First-principles data

polar orthorhombic (Pca21) Hf0.5Zr0.5O2 with Al on 6.25% of the cation sites and compensating vacancies on 1.56% of the O sites, lattice-matched to the polar phase's (001) plane under +3% biaxial strain, own minimum-energy orientation, cation disorder from a single Hf15Zr15Al2O63 SQS | r2SCAN+rVV10 (remark: not checked against measurements) | smallest of the three pseudocubic lattice parameters: 4.935 angstrom | median of the three pseudocubic lattice parameters: 5.169 angstrom | length of the longest pseudocubic cell edge: 5.397 angstrom
Y,Ta co-doped antipolar orthorhombic Pbca ZrO2 with 6.25% Y and 6.25% Ta on the cation sites, σ = 0, single SQS configuration, Zr28Y2Ta2O64 | GGA-PBEsol (remark: not checked against measurements) | smallest of the three pseudocubic lattice parameters: 5.030 angstrom | median of the three pseudocubic lattice parameters: 5.079 angstrom | length of the longest pseudocubic cell edge: 5.250 angstrom
Cr-doped m-Hf0.5Zr0.5O2 (P21/c), 6.25 cat% Cr, with 1.56% compensating O vacancies, σ = 0, single SQS configuration, Hf15Zr15Cr2O63 | HSE06 hybrid DFT (remark: not checked against measurements) | smallest of the three pseudocubic lattice parameters: 5.131 angstrom | median of the three pseudocubic lattice parameters: 5.157 angstrom | length of the longest pseudocubic cell edge: 5.315 angstrom
tetragonal P42/nmc ZrO2 with Ga and Nb substituting 3.12% and 3.12% of the cations, respectively, σ = 0, single SQS configuration, Zr30GaNbO64 | GGA-PBEsol (remark: not checked against measurements) | smallest of the three pseudocubic lattice parameters: 5.060 angstrom | median of the three pseudocubic lattice parameters: 5.064 angstrom | length of the longest pseudocubic cell edge: 5.183 angstrom
Sc-doped m-Hf0.75Zr0.25O2 (P21/c), 6.25 cat% Sc, with 1.56% compensating O vacancies, σ = 0, single SQS configuration, Hf23Zr7Sc2O63 | r2SCAN+rVV10 (remark: not checked against measurements) | smallest of the three pseudocubic lattice parameters: 5.108 angstrom | median of the three pseudocubic lattice parameters: 5.184 angstrom | length of the longest pseudocubic cell edge: 5.271 angstrom
P42/nmc-phase Hf0.5Zr0.5O2 with 3.12% La and 3.12% Ga cation substitution, compensated by vacancies on 1.56% of the O sites, σ = 0, single SQS configuration, Hf15Zr15LaGaO63 | HSE06 hybrid DFT (remark: not checked against measurements; the tetragonal cell is distorted, and is tetragonal only on average) | smallest of the three pseudocubic lattice parameters: 5.085 angstrom | median of the three pseudocubic lattice parameters: 5.099 angstrom | length of the longest pseudocubic cell edge: 5.208 angstrom
Ga-doped m-ZrO2 (P21/c), 6.25 cat% Ga, with 1.56% compensating O vacancies, lattice-matched to the polar phase's (001) plane under +3% biaxial strain, own minimum-energy orientation, cation disorder from a single Zr30Ga2O63 SQS | r2SCAN meta-GGA (remark: not checked against measurements) | smallest of the three pseudocubic lattice parameters: 5.120 angstrom | median of the three pseudocubic lattice parameters: 5.214 angstrom | length of the longest pseudocubic cell edge: 5.439 angstrom
monoclinic (P21/c) Hf0.5Zr0.5O2 with Ba on 3.12% of the cation sites and compensating vacancies on 1.56% of the O sites, clamped to the polar phase's (001) plane at -3% biaxial strain, in its own lowest orientation, one quasi-random Zr16Hf15BaO63 cell | r2SCAN meta-GGA (remark: not checked against measurements) | smallest of the three pseudocubic lattice parameters: 4.903 angstrom | median of the three pseudocubic lattice parameters: 5.130 angstrom | length of the longest pseudocubic cell edge: 5.431 angstrom
Er-doped tetragonal (P42/nmc) HfO2 with Er on 6.25% of cation sites and compensating vacancies on 1.56% of O sites, lattice-matched to the polar phase's (111) plane under 0% biaxial strain, own minimum-energy orientation, cation disorder from a single Hf30Er2O63 SQS | r2SCAN+rVV10 (remark: not checked against measurements; the tetragonal cell is distorted, and is tetragonal only on average) | smallest of the three pseudocubic lattice parameters: 5.076 angstrom | median of the three pseudocubic lattice parameters: 5.088 angstrom | length of the longest pseudocubic cell edge: 5.158 angstrom
germanium-doped tetragonal-phase ZrO2 (P42/nmc), doping level 6.25% of cation sites, lattice-matched to the polar phase's (111) plane under -2% biaxial strain, own minimum-energy orientation, cation disorder from a single Zr30Ge2O64 SQS | r2SCAN meta-GGA (remark: not checked against measurements) | smallest of the three pseudocubic lattice parameters: 5.068 angstrom | median of the three pseudocubic lattice parameters: 5.073 angstrom | length of the longest pseudocubic cell edge: 5.267 angstrom
La-doped tetragonal (P42/nmc) ZrO2 with La on 6.25% of cation sites and compensating vacancies on 1.56% of O sites, lattice-matched to the polar phase's (111) plane under -2% biaxial strain, own minimum-energy orientation, cation disorder from a single Zr30La2O63 SQS | r2SCAN+rVV10 (remark: not checked against measurements) | smallest of the three pseudocubic lattice parameters: 5.108 angstrom | median of the three pseudocubic lattice parameters: 5.114 angstrom | length of the longest pseudocubic cell edge: 5.229 angstrom
Y-doped m-HfO2 (P21/c), 18.8 cat% Y, with 4.69% compensating O vacancies, σ = 0, single SQS configuration, Hf26Y6O61 | GGA-PBEsol | smallest of the three pseudocubic lattice parameters: 5.172 angstrom | median of the three pseudocubic lattice parameters: 5.197 angstrom | length of the longest pseudocubic cell edge: 5.313 angstrom
monoclinic (P21/c) Hf0.5Zr0.5O2 with W on 6.25% of the cation sites and compensating vacancies on 3.12% of the cation sites, stress-free, one quasi-random Zr15Hf14W2O64 cell | GGA-PBEsol (remark: not checked against measurements) | smallest of the three pseudocubic lattice parameters: 5.107 angstrom | median of the three pseudocubic lattice parameters: 5.171 angstrom | length of the longest pseudocubic cell edge: 5.282 angstrom
Lu,Nb co-doped antipolar orthorhombic Pbca HfO2 with 12.5% Lu and 12.5% Nb on the cation sites, σ = 0, single SQS configuration, Hf24Lu4Nb4O64 | DFT-LDA (remark: not checked against measurements) | smallest of the three pseudocubic lattice parameters: 4.952 angstrom | median of the three pseudocubic lattice parameters: 5.010 angstrom | length of the longest pseudocubic cell edge: 5.178 angstrom
titanium-doped HfO2, antipolar orthorhombic phase (Pbca), dopant concentration 6.25% of cation sites, lattice-matched to the polar phase's (001) plane under +3% biaxial strain, own minimum-energy orientation, cation disorder from a single Hf30Ti2O64 SQS | DFT-LDA (remark: not checked against measurements) | smallest of the three pseudocubic lattice parameters: 4.810 angstrom | median of the three pseudocubic lattice parameters: 5.107 angstrom | length of the longest pseudocubic cell edge: 5.325 angstrom
polar orthorhombic (Pca21) HfO2 with Sr on 3.12% of the cation sites and compensating vacancies on 1.56% of the O sites, clamped to the polar phase's (001) plane at +1% biaxial strain, in its own lowest orientation, one quasi-random Hf31SrO63 cell | r2SCAN+rVV10 (remark: not checked against measurements) | smallest of the three pseudocubic lattice parameters: 5.002 angstrom | median of the three pseudocubic lattice parameters: 5.073 angstrom | length of the longest pseudocubic cell edge: 5.296 angstrom